DFT (r2SCAN) predicts that Ge3Si3N8 [Pm, monoclinic] (+3% biaxial strain in the (100) plane) has a theoretical smallest direct gap of 3.143 eV.

HSE06+D3(BJ) predicts that barium calcium titanium oxide (BaCaTi2O6) [P4/mmm, tetragonal] (on the lattice of BaCaZr2O6) has a theoretical smallest direct gap of 2.959 eV.